| Compound | Symmetry | Theory | Result | experiment |
|---|---|---|---|---|
| chromium(III) fluoride (CrF₃) | R-3c | hybrid DFT (HSE06) | average volume per atom 12.5 Å³ per atom | - |
| rocksalt hafnium nitride | - | DFT (r2SCAN) | ΔE_f -1.88 eV atom⁻¹ | formation enthalpy -369.4 kJ/mol (NaCl type) |